At the r2SCAN meta-GGA level, RbKCuAs in Ama2 shows a shear modulus (Hill average) of 8.91 GPa, a Young's modulus (Hill average) of 23.55 GPa, a Poisson's ratio (Hill average) of 0.321, a longitudinal speed of sound in a polycrystal of 3.024 km/s, a transverse speed of sound in a polycrystal of 1.552 km/s and an elastic Debye temperature of 167.5 K.
At the vdW-DF2 level, a thin film exposing the (11-20) face of PtB (≈9 Å thick, Pt → Ag substitution at the outermost Pt sites) shows a work function of 4.50 eV.
At the PBEsol+DMFT level, Ni substituting for Fe in FeZn6 in Fm-3m (1 in 4) shows a largest lasting moment of a d shell in the paramagnet of 0.489 μB and a largest instantaneous moment of a d shell of 1.732 μB.
According to r2SCAN meta-GGA, substitutional Au on the Ru site (Au_Ru) (site 3 of 3) in Mo2Ru5 in R-3m (x_Au = 5%) has a lattice constant a of 2.721 Å, a lattice constant c of 46.78 Å, a mean distance from the doped site to its 12 nearest neighbours of 2.745 Å and a change in volume per atom of 0.848 %.
According to r2SCAN meta-GGA, EuZn2Ga2 in P4/nmm has a spin polarisation near the Fermi level of 73.34 % and a largest spin moment on one atom of 6.819 μB.
At the HSE06 hybrid DFT level, substitutional Au on the Nb site (Au_Nb) (6-fold site) in Nb3B2 in P4/mbm (1 of 18 replaced) shows a substitution energy of 4.32 eV.
According to GGA-PBEsol, substitutional P on the O site (P_O) (site 2 of 2) in PdSO4 in C2/c (1 of 32 replaced) has a substitution energy of 2.87 eV.
At the GGA-PBEsol level, Mn substituting for Co (site 4 of 4) in RuCo2Cu in R3m (25% Mn) (remark: doubtful) shows a density of states within about 0.4 eV of the Fermi level of 1.093 states/eV per atom, a spin polarisation near the Fermi level of -28.27 %, a net spin moment of the cell of 3.833 μB and a largest spin moment on one atom of 1.654 μB.